Compound & System & Functional & Remark & ω_harm (lowest mode of the band) [cm-1] & Position of the band's highest-lying mode in the harmonic approximation [cm-1] & Harmonic infrared absorption frequency for surface-normal polarisation [cm-1] & Harmonic vibrational wavenumber for polarisation in the surface plane [cm-1] \\
\hline
α-cristobalite SiO₂(101) surface with 4.9 single silanol groups per nm² & band of the Si-O stretch of OH bonded to Si (mixed with the bend of OH bonded to Si; motion of the slab's own bonds; 6 modes per cell) at the reacting site before the step O-H* + SiMe3(OMe) → O-SiMe2(OMe)* + CH4, cell covering 1.6 square nanometres & r²SCAN+rVV10 & such values missed their lab check in r2SCAN+rVV10 & 890 & 956 & 921 & 913 \\